First-principles data

Within HISS+SOC, V4Ni2Pd intermetallic (space group Cmmm) is found to have a DOS near E_F (about ±0.4 eV) of 0.565 states/eV per atom and a mixing enthalpy with respect to P6/mmm V4Ni3 and P6/mmm V4Pd3 of 13.47 meV per atom.
Within optB88-vdW, the (100) facet of V3Cu intermetallic (space group Cmmm) (9.2 Å thick layer) is found to have a DOS near E_F (about ±0.2 eV) of 1.126 states/eV per atom.
Magnesium replacing copper in CuMoO4-III (on 1 of 4 sublattice sites) was studied in DFT (PBEsol) (remark: not the ground state), where its substitution energy E_sub equals -4.95 eV.
The (110) facet of D03 Mg3Pr (5.2 Å thick layer) was studied in PBEsol+SOC, where its electron work function equals 3.46 eV.